At the r²SCAN level, the Mössbauer hyperfine parameters of 237Np in Rb3AgNp2O9 [P-3m1] shows an isomer shift against NpAl2 (Np) of -74 mm/s.